{"formula": "Al4Co3Mn", "sg": "P4/mmm, tetragonal", "xc": "PET-OMat-S (machine-learned potential)", "G_Hill [GPa]": 92.93, "Hill Young's modulus EH [GPa]": 234.0, "elastic modulus C11 [GPa]": 274.6, "elastic modulus C12 [GPa]": 110.0, "elastic modulus C13 [GPa]": 130.5, "elastic modulus C33 [GPa]": 185.6}